DFT results

Formula, Space group, Case, Method, Result
CrW4SiB2, I4/mcm, "wavelength: 633, thickness: 10", GGA-PBEsol, CIELAB yellow-blue coordinate b* 7; chroma C* 11; solar absorptivity of a planar surface 33 %; visible light transmittance of a film 10 nm thick 32 %; width of the photon-energy interval showing hyperbolic behaviour 0.00 eV; reflectivity difference ΔR between polarisations at λ = 633 nm 2 points
CaMgCd, P4/nmm, "wavelength: 800, thickness: 10", GGA-PBEsol, CIELAB yellow-blue coordinate b* 12; chroma C* 12; solar absorptivity of a planar surface 25 %; visible light transmittance of a film 10 nm thick 45 %; width of the photon-energy interval showing hyperbolic behaviour 0.00 eV; reflectivity difference ΔR between polarisations at λ = 800 nm 6 points